DFT results

Formula; Symmetry; Case; Theory; Remark; Result; experiment
KAgH2O2; Pm; -; r2SCAN meta-GGA; doubtful: it includes the strain energy of another functional's geometry; formation energy -0.96 eV/atom; -
K5SeCl3; P-62m; -; DFT-LDA; doubtful; lattice constant c 4.331 Å; -
platinum nickel silicide PtNiSi; F-43m; at 15 gigapascals; AM05; -; "density of states within about 0.2 eV of the Fermi level 0.548 states/eV per atom; mean Fermi velocity 7.213 10⁵ m/s"; -
GeSi7C8; R3m; +1.6% (0001) biaxial strain, out-of-plane dimension fixed; DFT (PBE); -; calculated band gap 1.48 eV; -
CdSnO2; P4/nmm; -; r2SCAN+D3(BJ); -; hole mass (harmonic mean over directions) 0.632 m_e; -
chromium niobium tungsten nitride Cr3Nb2WN6; Cmmm; cell parameters taken from Ti3Nb2WN6; DFT (PBE); -; "density of states within about 0.4 eV of the Fermi level 0.524 states/eV per atom; spin polarisation near the Fermi level 3.11 %; largest spin moment on one atom 2.513 μB"; -
barium zirconium niobium oxide Ba2ZrNbO6; Fm-3m; -; DFT (PBE); -; "transverse speed of sound in a polycrystal 3.690 km/s; elastic Debye temperature 501.0 K"; -
manganese zirconium oxide MnZrO3; R3c; -; DFT (PBE); doubtful; mean electron effective mass 1.97 m_e; -
willemite-II Si3N4; -; -; DFT (PBE); -; "shear modulus (Hill average) 149.4 GPa; Young's modulus (Hill average) 374.2 GPa; elastic constant C11 371.8 GPa; elastic constant C12 192.2 GPa; elastic constant C44 210.1 GPa"; "Si3N4 (phase not stated): Young's modulus 320 GPa (ceramic, >99% pure); Si3N4 (β, P63/m): shear modulus 120 GPa (ceramic, sintered with 2 wt% Al2O3 and 6 wt% Y2O3, over 99.5% dense)"
cubic Y2O3; Ia-3; -; PBE0@PBE; -; calculated band gap 6.43 eV; band gap 5.6 eV (approximate value)
copper gallium silicide CuGaSi; P4/nmm; ε_biax = -1.5% in the (001) plane; DFT-LDA; -; volume 15.1 Å³/atom; -
titanium niobium nitride Ti2NbN3; P-3m1; -; PW91; -; calculated band gap 0.00 eV; -
tantalum iridium telluride TaIrTe4; -; two-dimensional structure, biaxial strain ε_∥ = +0.5%; r2SCAN meta-GGA; -; "energy relative to the unstrained cell 0.554 meV/atom; mean in-plane stress, positive in tension 0.479 N/m"; -
Ru2B3; P63/mmc; +2% biaxial strain in the (10-10) plane, other dimensions held; DFT-LDA; -; "density of states within about 0.2 eV of the Fermi level 0.221 states/eV per atom; energy relative to the unstrained cell 18.48 meV/atom; mean in-plane stress, positive in tension 15.77 GPa"; -
Nb2Mo2CN3; P2/m; -; DFT (PBE); -; "lattice constant a 5.127 Å; lattice constant b 2.960 Å; lattice constant c 5.508 Å; density 8.579 g/cm³; mean distance to the nearest neighbour 2.181 Å; β of the conventional cell 90.52 °"; -
barium scandium tantalum oxide Ba2ScTaO6; P4/mmm; ε_biax = -3.6% in the (001) plane; DFT (PBE); doubtful; mean electron effective mass 0.42 m_e; -